| Crystal | Space group | System | Theory | Remark | Result |
|---|---|---|---|---|---|
| bare Mo(110) | - | reaction HfCl4 → HfCl3* + Cl* at a full inhibitor layer of butanethiol (bound by BuSH → C4H9S* + ½ H2; 5.9 per nm²), 1.54 nm² cell | rev-vdW-DF2//r²SCAN+rVV10 | not checked against measurements; the inhibitors move aside, over an unknown barrier; the top may be a constrained point on the way into the layer | energy of the transition state with respect to the separated reactants 3.19 eV; inhibitor-induced shift in transition-state energy (inhibited minus uninhibited surface, each at its best site) 6.03 eV |
| surface reaction Al(CH3)2* + RuCl2(CO)3* ⟶ Al(CH3)2Cl* + RuCl(CO)3* on the Al-terminated RuAl(100) slab | - | - | r²SCAN+rVV10//rev-vdW-DF2 | this method puts whole depositions too far uphill | reaction energy at infinite separation of the adsorbed species -1.38 eV |
| free-standing (011) slab of monoclinic (P21/c) HfO2 with 8 cation layers | - | F substituted for O at 2 F per O, 2 O replaced per 37 Å² on each face | PBEsol on r²SCAN+rVV10 geometries | not checked against measurements | surface energy per unit area (mean of both faces, relative to the crystal and free HF and H2O at 0 K) -0.40 J/m2; E_form referenced to monoclinic P21/c bulk and free molecular HF and H2O at 0 K -115.7 meV per cation; ΔE per O → 2 F exchange vs. the bare slab (HF in, H2O out, negative if favorable) -2.364 eV; magnitude of the vacuum-level step across the film 0.00 eV |
| Au | Fm-3m | cleavage through a sheet of Sn on Au sites in the (111) plane, 3.39 Sn per nm² or 1 per 4 primitive cells of the plane, neutral cell, cut between atomic planes 2.38 Å apart | r2SCAN | - | rigid-body separation energy E_sep at a crack opening of 0.25 Å 0.139 J/m2; rigid-body separation energy E_sep at a crack opening of 0.45 Å 0.327 J/m2; rigid-body separation energy E_sep at a crack opening of 0.65 Å 0.516 J/m2; rigid-body separation energy E_sep at a crack opening of 0.9 Å 0.723 J/m2; rigid-body separation energy E_sep at a crack opening of 1.4 Å 1.024 J/m2; rigid-body separation energy E_sep at a crack opening of 2.2 Å 1.267 J/m2 |
| sinoite (Si2N2O) | - | complex formed by an interstitial H atom and O on the N site, charge +1, spin 1/2, about C1 symmetry, nucleus: N with 3 Si at 1.72 to 1.73 Å, 2.52 Å from the atom with the most spin | r²SCAN on HSE06 geometries | this charge is never the stable one; in a test radical the isotropic part was over 25% off the all-electron value | ¹⁴N Fermi contact hyperfine constant 7.88 MHz; axial part b of the ¹⁴N hyperfine interaction (A∥ = a_iso + 2b) 2.43 MHz |
| fcc Rh(111) with one adsorbed Si atom per cell | - | 100 Å² surface cell | r2SCAN | - | mean Rh-Si bond length between added atoms and substrate 2.28 Å |
| Si(111), with one CH3 on each top Si atom | - | band of the antisymmetric deformation of CH3 bonded to Si (18 modes per cell), 1.2 nm² cell | rev-vdW-DF2 | not checked against measurements | infrared intensity per cell for polarization perpendicular to the surface 0.6 km/mol |
| Co | Fm-3m | Ta on Co's site | RPBE | - | local magnetic moment on the solute atom -0.5 Bohr magnetons; difference in total spin moment between the defective and perfect supercells, M(defect) − M(perfect) -4.9 Bohr magnetons |
| bare, unpassivated (1-102) surface of the α polymorph of Al2O3 | - | surface O atom (bonded to 4 Al; 2.1 Å below the surface's top heavy atom; one of 10 alike) | PBEsol ΔSCF on r²SCAN+rVV10 geometries | - | O 1s photoelectron peak position on a vacuum-referenced binding-energy scale calibrated with one experimental line 536.25 eV; XPS chemical shift of O 1s from the substrate component 0.12 eV |
| hcp Ru | P63/mmc | Nb migration by the vacancy mechanism, path: the lowest for long-range travel, on Ru's site, paired with a vacancy of Ru | r2SCAN | a rival form or path lies close; the same calculation in PBEsol missed its lab check | ΔP_min, lowest principal value of the transition-state elastic dipole tensor less the orientational average of the ground-state one (P > 0 for expansion) 1.4 eV; intermediate principal component of the activation elastic dipole, saddle point minus orientation-averaged ground state (positive if it expands the crystal) 6.7 eV; ΔP_max, largest principal elastic dipole of the transition state after subtracting the orientation-averaged ground-state dipole (positive for dilatation of the crystal) 10.9 eV |
| NH2/NH-terminated β-Si3N4(0001) (6.0 NH2 nm⁻², 6.0 NH nm⁻²) | - | band of the rock of CH3 bonded to O (2 modes per cell) at the reacting site after the step N-H* + Hf(MeCp)2Me(OMe) → N-Hf(MeCp)2(OMe)* + CH4, cell area 1.5 nm² | PBEsol | not checked against measurements; the product may have lower forms; rough, from few k-points | IIR per cell (in-plane, x + y) 9.0 km/mol |
| gas-phase reaction RuCp2 + SiH(OSiH3)3 → RuHCp + Si(OSiH3)3(cyclo[CHCHCHCHCH]) | - | second reactant: a molecular model of a hydride; surface modeled: silica | transition-state theory with Eckart tunneling on r²SCAN-D4//ωB97X-D3(BJ) | not checked against measurements; in ωB97M-V at 300 °C it's limited by the products' separation, so only an upper bound | common logarithm of the high-pressure limiting rate coefficient in cm³ molecule⁻¹ s⁻¹ at 100 °C -53.4; common logarithm of the high-pressure limiting rate coefficient in cm³ molecule⁻¹ s⁻¹ at 200 °C -43.6; common logarithm of the high-pressure limiting rate coefficient in cm³ molecule⁻¹ s⁻¹ at 300 °C -37.2; common logarithm of the high-pressure limiting rate coefficient in cm³ molecule⁻¹ s⁻¹ at 400 °C -32.7 |